First-principles data

MACE-MPA-0 (machine-learned potential) gives HfTi4V2N7 (R3m) a formation energy of -1.6 eV atom⁻¹.

DFT (r2SCAN) gives an atomically thin sheet of In1 Sb3 Te6 (remark: doubtful: it includes the strain energy of another functional's geometry) a formation energy of -0.2 eV atom⁻¹.